Simulation summary

- PtCu₃ in Pm3̄m, cubic, (111)-oriented surface, thickness t = 4.2 Å: MEAM (force field) surface energy σ 1.37 J m-2
- MgCuP in P4/nmm, tetragonal: DFT-r2SCAN a-axis length 3.828 Å, c-axis length 6.128 Å
- triiron silicide in Fm3̄m, cubic, arsenic incorporated on the iron sublattice (next to 4 Fe and 4 Si), 1 in every 24 substituted: DFT-PBEsol substitutional energy 2.28 eV
- Ca₂RhIn₃ in R3̄m, rhombohedral: DFT-r2SCAN a-axis length 5.917 Å, c-axis length 13.82 Å